Calculated properties

Rh3Sn (P63/mmc, hexagonal) was studied in r2SCAN meta-GGA, where its colour CIELAB (L*) equals 83, its colour CIELAB (a*) equals 1, its colour CIELAB (b*) equals 3 and its colour CIELAB (C*) equals 3.
Y2SnSe4 (Cmcm, orthorhombic) was studied in r2SCAN+rVV10, where its electrons per atom (filled shells, Y 4d) equals 1.8, its electrons per atom (filled shells, Sn 5s) equals 1.9, its band centre from the valence band top (filled shells, Sn 5s) equals -5.49 eV, its electrons per atom (filled shells, Sn 5p) equals 1.5, its electrons per atom (filled shells, Se 4p) equals 4.7 and its band centre from the valence band top (filled shells, Se 4p) equals -2.38 eV.
CeRuAsO (P4/nmm, tetragonal) was studied in r2SCAN meta-GGA, where its unscreened plasma energy of free electrons equals 1.83 eV, its least unscreened plasma energy over polarisations equals 0.56 eV, its sunlight absorbed by an opaque piece equals 59 %, its daylight through a 10 nm film equals 36 % and its mean interband ε2 from 800 to 2500 nm equals 15.
Within r2SCAN+rVV10, La2PtSe (P63/mmc) is found to have a states at the Fermi level of 0.29 per eV per atom.